First-principles data

| compound | space group | system | method | remark | emission peak if radiative (hole capture at charge +1) [eV] |
|---|---|---|---|---|---|
| wurtzite AlN | P63mc | interstitial Cr | r2SCAN with HSE06 band edges | a lower state may be missing; an unsure finite-size correction; such peaks were too low in GaN | 2.15 |
| YAG (Y3Al5O12) | Ia-3d | Ta on Y's site | r2SCAN with HSE06 band edges | such peaks were too low in GaN | 2.66 |